Calculations on the point defect Mn_Cr (12-fold site) in chromium phosphide Cr₅P₄ [I4/m, #87] (substitution level 1/15) with DFT (PBEsol) yield a N(E) within ~0.4 eV of E_F of 0.592 states/eV per atom, a DOS spin polarization near E_F of -2.78 %, a total spin moment m_s of the cell of 0.924 μ_B and a highest spin moment of any atom of 1.704 μ_B.
With DFT (r2SCAN), we obtain for a (100) slab of sodium lithium chromium oxide NaLi₂CrO₄ [I4̄2m, #121] (5.0 Å thick) a valence band maximum below the vacuum level of 4.33 eV.
Calculations on the point defect Ni_Pd in HfPdCuIn intermetallic [F4̄3m, #216] (substitution level 1/8) with MACE-MPA-0 (machine-learned potential) yield a substitution energy E_sub of 0.60 eV.
Calculations on Ba4Cu8Te3Se5 [Pm] with hybrid DFT (HSE06) yield a theoretical VBM–CBM gap of 1.52 eV.
With hybrid DFT (HSE06), we obtain for MgRh₂Al intermetallic [Fm3̄m, #225] (remark: doubtful) a N(E) within ~0.4 eV of E_F of 0.260 states/eV per atom.
Calculations on Ga₄AlAs₄Sb [R3m, #160] with DFT (r2SCAN) yield a cell length a of 4.078 Å and a lattice parameter c of 49.91 Å.
With r2SCAN+D3(BJ), we obtain for the point defect Cl_Se (site 1 of 2) in 4Hb-tantalum(IV) selenide [P6₃/mmc, #194] (substitution level 1/24) a N(E) within ~0.4 eV of E_F of 0.554 states/eV per atom.
Calculations on the point defect Mn_Sb in Ba₂MgSbO₆ [Fm3̄m, #225] (substitution level 1/4) with HSE03 yield a DOS spin polarization near E_F of -90.02 %, a total spin moment m_s of the cell of 2 μ_B and a highest spin moment of any atom of 2.779 μ_B.
With DFT (PBEsol), we obtain for Hf₃Zr₂CN₄(110) [I4mm, #107] (4.5 Å thick) a work function φ of 2.88 eV.
Measurements on BeO (α, P63mc) find a formation enthalpy of -145.4 kcal/mol (298 K). Calculations on beryllium monoxide (BeO) [F4̄3m, #216] with hybrid DFT (HSE06) yield a ΔH_f of -2.86 eV per atom.
Calculations on the point defect Cl_S in barium copper sulfide BaCu₃S₃ [R3̄, #148] (substitution level 1/12) with optB88-vdW (remark: doubtful: it includes the strain energy of another functional's geometry) yield a substitution energy E_sub of -0.97 eV.
With DFT (r2SCAN), we obtain for tricobalt nitride (Co₃N) [P6₃22, #182] a cell length a of 4.534 Å and a lattice parameter c of 4.276 Å.
Calculations on a (100) slab of Pt₂CuAl intermetallic [I4/mmm, #139] (8.0 Å thick) with hybrid DFT (HSE06) yield a work function φ of 4.83 eV.
With DFT (PBEsol), we obtain for BaPd₂Al intermetallic [Pmmn, #59] a ΔH_f of -0.69 eV per atom.
Calculations on the point defect In_Au in Ni₂AuSn₄ intermetallic [R3̄m, #166] (substitution level 1/4) with optB88-vdW yield a N(E) within ~0.4 eV of E_F of 0.396 states/eV per atom.
With DFT (PBEsol), we obtain for the point defect Zn_Al (site 2 of 4) in kyanite (Al₂SiO₅) [P1̄, #2] (substitution level 1/8) a total spin moment m_s of the cell of 0.995 μ_B and a highest spin moment of any atom of 0.234 μ_B.
With DFT (r2SCAN), we obtain for a (100) slab of BaAu₂Ga₂ intermetallic [I4/mmm, #139] (6.8 Å thick) a work function φ of 3.28 eV.
With r2SCAN+SOC, we obtain for the point defect Ta_Ti in TiNb₂Ga₂ intermetallic [P4/mbm, #127] (substitution level 1/6) (remark: doubtful: it includes the strain energy of another functional's geometry) a substitution energy E_sub of -0.06 eV.
With rev-vdW-DF2, we obtain for Ta2Ti3WMo10 [Pmmm] a theoretical VBM–CBM gap of 0.00 eV.
With DFT (PBEsol), we obtain for the point defect S_Cu⁰ in potassium copper sulfide KCuS [P6₃/mmc, #194] (24-atom simulation cell, with respect to the elemental phases) a ΔE_f of 0.92 eV.
With HSE06+D3, we obtain for HfPtS₃Se [Pm, #6] a theoretical VBM–CBM gap of 1.53 eV.
Calculations on a (110) slab of NbV₅W₄ intermetallic [P4/mmm, #123] (4.3 Å thick) with hybrid DFT (HSE06) yield a work function φ of 4.73 eV.
With DFT (r2SCAN), we obtain for a neutral Y vacancy (site 2 of 2) in Y3Au7Ga4 [P-1] (28-atom cell) an avg. 1NN radial relaxation around the defect (+ outward, − inward) of -0.022 Å and a maximum change in position of a host atom of 0.400 Å.
Calculations on SrPtAuSn₂ intermetallic [P4/nmm, #129] with hybrid DFT (HSE06) (remark: doubtful: it includes the strain energy of another functional's geometry) yield a ΔH_f of -0.75 eV per atom.